MACE-MPA-0 (machine-learned potential) gives Mg4CuIn (space group C2/c) a lowest optical phonon at the zone centre (negative if imaginary) of 42.93 cm⁻¹. TM gives La2HfO5 (space group C2/c) a computed widest gap near the Fermi level of 3.254 eV and a computed gap between filled and empty levels of 3.254 eV. DFT-r2SCAN gives Co5Fe3 (space group P4mm) a density of states within about 0.4 eV of the Fermi level of 0.663 states/eV per atom, a spin polarisation near the Fermi level of -59.93 % and a largest spin moment on one atom of 3.027 μB. DFT (LDA) gives the (100) surface plane of HfMn2P2 (space group I4/mmm) (film 5.7 angstroms in thickness) (remark: doubtful) a surface energy of 2.92 J/m².